cubic GaSb, (001)-plane biaxial strain: -1% by DFT-PBEsol -> strain energy 1.463 meV per atom, average in-plane stress (tensile positive) -0.859 GPa
thortveitite-type Lu₂Si₂O₇, (100)-plane biaxial strain: +3% by DFT (r2SCAN) -> strain energy 15.87 meV per atom, average in-plane stress (tensile positive) 6.746 GPa